Simulation summary

formula; case; theory; remark; result
dissociation of adsorbed SiHCl₃ into adsorbed SiHCl₂ and Cl on Ni/Si-terminated NiSi(111) with 7.8 preadsorbed Ni atoms per nm²; simulation cell of 1.16 nm² in the surface plane; r2SCAN+rVV10//rev-vdW-DF2; "the same calculation in rev-vdW-DF2 missed its lab check on clean surfaces' barriers; an adsorbed state may be short-lived; it may split as it lands; only an estimate, as no saddle converged"; activation energy (E_a) relative to the adsorbed reactant state 0.17 eV
gaseous YCl3(py); name: trichloro(pyridine)yttrium; G0W0@ωB97X-D3(BJ)//ωB97X-D3(BJ); not checked against measurements; "binding energy of occupied level 1, counted from the highest, with levels of like energy grouped 10.9 eV; binding energy of occupied level 2, counted from the highest, with levels of like energy grouped 11.1 eV; binding energy of occupied level 3, counted from the highest, with levels of like energy grouped 11.1 eV; binding energy of occupied level 4, counted from the highest, with levels of like energy grouped 11.2 eV; binding energy of occupied level 5, counted from the highest, with levels of like energy grouped 11.7 eV; binding energy of occupied level 6, counted from the highest, with levels of like energy grouped 12.0 eV"